First-principles data

- ZnSnN$_{2}$ in R3m, point defect Al$_{\mathrm{Sn}}$, 1 in 7: DFT-PBE (remark: doubtful) cell spin magnetic moment 0.417 μ_B, largest local magnetic moment (spin contribution) 0.052 μ_B
- rutile GeO$_{2}$ in P4$_{2}$/mnm, point defect P$_{\mathrm{O}}$, 1 in 16: r2SCAN+rVV10 cell spin magnetic moment 1 μ_B, largest local magnetic moment (spin contribution) 0.434 μ_B
- ordered Si$_{0.25}$Ge$_{0.75}$O$_{2}$ in Immm, neutral point defect V$_{\mathrm{Ge}}$ (site 1 of 2), 36-atom cell: DFT-PBE (remark: doubtful: the moment doesn't fit the electron count, so bands are partly filled on this k-mesh) cell spin magnetic moment 3.495 μ_B, largest local magnetic moment (spin contribution) 0.498 μ_B
- ordered In$_{0.6}$Ga$_{0.4}$As$_{0.6}$Sb$_{0.4}$ in Cm, neutral point defect V$_{\mathrm{Sb}}$ (next to 4 In), 30-atom cell: DFT-r2SCAN (remark: doubtful: the moment doesn't fit the electron count, so bands are partly filled on this k-mesh) cell spin magnetic moment 0.556 μ_B, largest local magnetic moment (spin contribution) 0.064 μ_B
- beta-Li3PO4 in Pmn21, Mn substituting for Li (site 1 of 2), 16.7% Mn: DFT-PBEsol cell spin magnetic moment 4 μ_B
- cubic perovskite RbMgF$_{3}$ in Pm-3m, point defect Sr$_{\mathrm{Rb}}$, 12.5% Sr: DFT-PBEsol (remark: doubtful) cell spin magnetic moment 0.330 μ_B, largest local magnetic moment (spin contribution) 0.004 μ_B
- Mg2BiSb3O12 in Cmm2, neutral Mg vacancy (site 1 of 2), 36-atom cell: DFT-PBEsol (remark: doubtful: the moment doesn't fit the electron count, so bands are partly filled on this k-mesh) cell spin magnetic moment 0.972 μ_B, largest local magnetic moment (spin contribution) 0.351 μ_B
- Mo2S3Te in P3m1, neutral Cu interstitial, 24-atom cell: RPBE+U (remark: doubtful) cell spin magnetic moment 0.128 μ_B, largest local magnetic moment (spin contribution) 0.039 μ_B
- ordered Hf$_{0.5}$Zr$_{0.5}$SSe in P3m1, point defect P$_{\mathrm{Se}}$ (next to 3 Hf), 1 in 8: HSEsol (remark: doubtful) cell spin magnetic moment 0.000 μ_B, largest local magnetic moment (spin contribution) 0.000 μ_B
- Sr$_{2}$GaTaO$_{6}$ in I4/m, point defect N$_{\mathrm{O}}$ (6-fold site), 1 in 24: DFT-r2SCAN (remark: doubtful) cell spin magnetic moment 1 μ_B
- InGa2AlO6 in Cm, neutral Ga vacancy (6-fold site), 30-atom cell: r2SCAN+D4 cell spin magnetic moment 3 μ_B, largest local magnetic moment (spin contribution) 0.654 μ_B
- ordered Sc$_{0.5}$Al$_{0.5}$N in P4/mmm, neutral point defect V$_{\mathrm{Sc}}$, 32-atom cell: DFT-PBEsol (remark: doubtful) cell spin magnetic moment 0.454 μ_B, largest local magnetic moment (spin contribution) 0.078 μ_B
- HfS2, neutral S vacancy in a sheet, 36-atom cell: DFT-PBEsol (remark: doubtful) cell spin magnetic moment 0.015 μ_B
- In$_{7}$P$_{5}$As$_{2}$ in R3m, point defect Sn$_{\mathrm{P}}$ (site 5 of 5), 6.67% Sn: DFT-PBE (remark: doubtful) cell spin magnetic moment 0.415 μ_B, largest local magnetic moment (spin contribution) 0.051 μ_B
- Bi2Te3 in R-3m, neutral Bi vacancy, 35-atom cell: r2SCAN+D4 (remark: doubtful: the moment doesn't fit the electron count, so bands are partly filled on this k-mesh) cell spin magnetic moment 1.637 μ_B, largest local magnetic moment (spin contribution) 0.198 μ_B
- ordered W$_{0.5}$Mo$_{0.5}$S$_{1.75}$Se$_{0.25}$ in P3m1, point defect Br$_{\mathrm{Se}}$, 1 in 4: PBE+D3(BJ) (remark: doubtful) cell spin magnetic moment 0.245 μ_B, largest local magnetic moment (spin contribution) 0.046 μ_B
- zinc-blende GaP in F-43m, Mg substituting for Ga, 25% Mg: PBE+D3(BJ) (remark: doubtful) cell spin magnetic moment 0.312 μ_B, largest local magnetic moment (spin contribution) 0.041 μ_B
- BaSrMgWO$_{6}$ in F-43m, neutral point defect Sr$_{\mathrm{W}}$, 40-atom cell: DFT-PBE cell spin magnetic moment 4 μ_B, largest local magnetic moment (spin contribution) 0.449 μ_B
- TlBiF4 in P21, neutral F vacancy (site 2 of 4), 24-atom cell: AM05 cell spin magnetic moment 1 μ_B, largest local magnetic moment (spin contribution) 0.761 μ_B
- LuScTa$_{2}$O$_{8}$ in C2, neutral point defect V$_{\mathrm{Ta}}$ (site 2 of 2), 24-atom cell: vdW-DF-cx cell spin magnetic moment 5 μ_B, largest local magnetic moment (spin contribution) 0.897 μ_B
- BaHfS3 in I4/mcm, neutral Hf vacancy, 30-atom cell: DFT-r2SCAN (remark: doubtful: the moment doesn't fit the electron count, so bands are partly filled on this k-mesh) cell spin magnetic moment 1.825 μ_B, largest local magnetic moment (spin contribution) 0.133 μ_B
- ordered HfS$_{1.5}$Se$_{0.5}$ in P3m1, point defect P$_{\mathrm{S}}$ (site 3 of 3), 1 in 12: vdW-DF-cx (remark: doubtful) cell spin magnetic moment 0.185 μ_B, largest local magnetic moment (spin contribution) 0.044 μ_B
- MgGeN2 in R3m, neutral N interstitial, 28-atom cell: LAK cell spin magnetic moment 1 μ_B, largest local magnetic moment (spin contribution) 0.318 μ_B
- ordered Mg$_{0.5}$Zn$_{0.5}$WO$_{4}$ in P2, point defect Nb$_{\mathrm{W}}$ (site 2 of 2), 1 in 4: PW91 cell spin magnetic moment 1 μ_B, largest local magnetic moment (spin contribution) 0.150 μ_B